Computed values

crystal & space group & functional & remark & result \\
\hline
Au3 Mg3 Pd2 & Pmmm, #47 & r²SCAN & - & reflectance at a wavelength of 450 nm 54 %; reflectance at a wavelength of 550 nm 63 %; reflectance at a wavelength of 633 nm 66 %; reflectance at a wavelength of 650 nm 68 % \\
Fe1 Pt8 Zn2 & C2/m, #12 & r²SCAN & - & mean atoms-in-molecules (AIM) basin volume for Fe 9.6 Å^3; mean atoms-in-molecules (AIM) basin volume for Pt 16.6 Å^3; mean atoms-in-molecules (AIM) basin volume for Zn 10.0 Å^3 \\
Y2AgAl & P4/mmm & r²SCAN & - & spectral width of the indefinite-permittivity range 0.00 eV; mean ε2 over 800–2500 nm (interband only, no Drude term) 16 \\
BaAgAu2Ga & I-4m2 & r²SCAN & - & real part of the dielectric function at 633 nm -10; imaginary part of the relative permittivity at 633 nm 14 \\
Ac2C2I & C2/c & r²SCAN+rVV10 & - & closest C–C contact distance 1.36 angstrom; NN Ac–C separation 2.52 angstrom; NN Ac–I separation 3.57 angstrom \\
Ba1 La1 Pt2 Sb2 & P-3m1, #164 & r²SCAN+rVV10 & - & mean ε2 over 800–2500 nm (interband only, no Drude term) 18 \\
Nb6CP2 & P21/c & r²SCAN & - & mean ε2 over 800–2500 nm (interband only, no Drude term) 51 \\
Hf2CS & R3m & r²SCAN & - & NN Hf–C separation 2.25 angstrom; NN Hf–S separation 2.65 angstrom \\
Ge1 Pd6 Si2 & P-62m, #189 & r²SCAN & - & Pd 4d partial density of states at the Fermi level per eV per Pd atom 0.11; Ge 4s partial density of states at the Fermi level per eV per Ge atom 0.038; Ge 4p partial density of states at the Fermi level per eV per Ge atom 0.22; Si 3p partial density of states at the Fermi level per eV per Si atom 0.26 \\
C11H14BrNO3 & P21, #4 & r²SCAN+rVV10 & - & avg. Bader charge (C) 0.31 e; avg. Bader charge (H) 0.10 e; avg. Bader charge (O) -1.13 e; avg. Bader charge (N) -1.32 e; avg. Bader charge (Br) -0.09 e \\
Mg2(PO4)Cl & Pna21 & HSE06 & - & theoretical direct gap Eg^dir 6.89 eV; theoretical band-gap energy (incl. SOC) 6.86 eV \\
S3 Th1 & P21/m, #11 & r²SCAN+SOC & - & hole-band spin splitting 0.00 meV; spin-splitting parameter α of the valence band 0.00 eV Å; conduction-electron spin splitting 0.00 meV; SOC-induced spin-splitting parameter α (conduction band) 0.00 eV Å \\
half-Heusler TaCoSn & - & r²SCAN & - & bulk elastic modulus 180 GPa \\
Zr2InC MAX phase & P63/mmc, #194 & r²SCAN & - & abs(CQ) for In 506 MHz; highest-frequency In NQR line 84.4 MHz; EFG Vzz (C) 0.19 ×10²¹ V/m²; ηQ(C) 0.00 \\
cubic antiperovskite Ca3AuN & - & r²SCAN & - & real part of the dielectric function at 633 nm 0.11; imaginary part of the relative permittivity at 633 nm 2.5 \\
As1 Cu2 Li1 Se4 & I-42m, #121 & r²SCAN+SOC & - & SO split-off energy 0.15 eV; hole-band spin splitting 0.00 meV; spin-splitting parameter α of the valence band 0.18 eV Å; conduction-electron spin splitting 0.00 meV; SOC-induced spin-splitting parameter α (conduction band) 0.23 eV Å \\
Au1 Ni1 Zn1 & Cm, #8 & r²SCAN & - & elastic tensor component C46 7.5 GPa \\
Al1 B14 K1 & Imma, #74 & r²SCAN & - & electron effective mass for density of states calculations 0.82 m0; effective conduction band density of states (300 K) 1.9e+19 cm⁻³; spacing of the two lowest CBs 0.30 eV; effective mass of holes 1.0 m0; effective hole mass for density of states calculations 1.3 m0; effective density of states in the valence band at 300 K 3.7e+19 cm⁻³ \\
Au1 C2 La1 O6 & C2/c, #15 & r²SCAN & - & avg. Bader charge (La) 2.35 e; avg. Bader charge (Au) 0.52 e; avg. Bader charge (C) 2.39 e; avg. Bader charge (O) -1.27 e \\
Bi2 Hf3 Te2 & C2/m, #12 & r²SCAN+rVV10 & - & avg. Bader charge (Hf) 1.46 e; avg. Bader charge (Bi) -1.17 e; avg. Bader charge (Te) -1.02 e \\
Sn5 Sr5 Zn2 & C2/m, #12 & r²SCAN & - & 3d orbital population per Zn atom (occupied states) 10; band center ε_3d − EF of occupied Zn states -7.42 eV; 5s orbital population per Sn atom (occupied states) 1.7; band center ε_5s − EF of occupied Sn states -6.89 eV; 5p orbital population per Sn atom (occupied states) 3.7; band center ε_5p − EF of occupied Sn states -1.47 eV \\
Ca2 Mg3 Sr1 & P4/mmm, #123 & r²SCAN & - & elastic tensor component C11 30.6 GPa; elastic tensor component C12 21.6 GPa; elastic tensor component C13 20.5 GPa; elastic tensor component C33 32.6 GPa; elastic tensor component C44 25.0 GPa; elastic tensor component C66 26.0 GPa \\
Pd7ZnP2 & I4/mmm & r²SCAN & - & imaginary part of the dielectric constant due to interband transitions at 3 eV 12; imaginary part of the dielectric constant due to interband transitions at 5 eV 5.9 \\
Ca1 Ir1 Y3 & P21/m, #11 & r²SCAN & - & 4d orbital population per Y atom (occupied states) 2.1; band center ε_4d − EF of occupied Y states -1.64 eV; 5d orbital population per Ir atom (occupied states) 8.1; band center ε_5d − EF of occupied Ir states -2.79 eV \\
Mo1 Nd3 O7 & P212121, #19 & HSE06 & 4f levels left out & theoretical VBM–CBM gap 1.98 eV \\
Rh7 Sn6 Zr4 & Im-3m, #229 & r²SCAN & - & elastic tensor component C11 257 GPa; elastic tensor component C12 115 GPa; elastic tensor component C44 87.2 GPa \\
Cs1 Cu1 Na2 O2 & Pnnm, #58 & r²SCAN & - & me*[010] 0.48 m0; electron mass parallel to the c-axis 0.86 m0; me* along a 1.1 m0 \\
Cu2 Pu1 Rb2 S4 & C2/m, #12 & r²SCAN & - & ΔE to next VB (same spin) 0.00 eV \\
La2Pd3PtIn2 & P3m1 & r²SCAN & - & mean atomic volume 22.1 Å3/atom \\
Ba1 O7 Sr2 Ti2 & I4/mmm, #139 & r²SCAN shifted to the HSE06 gap & - & real part of the refractive index at 589 nm with the electric field perpendicular to c 2.21; refractive index nc at 589 nm 2.24 \\
CuSnO(AsO4) & C2/c & r²SCAN & - & resistivity × MFP, worst axis 491 ×10⁻¹⁶ Ω m² \\
La2 N4 W1 & Fddd, #70 & r²SCAN & - & EFG Vzz (N) -2.22 ×10²¹ V/m²; ηQ(N) 0.51; abs(CQ) for N 1.10 MHz; highest-frequency N NQR line 0.965 MHz \\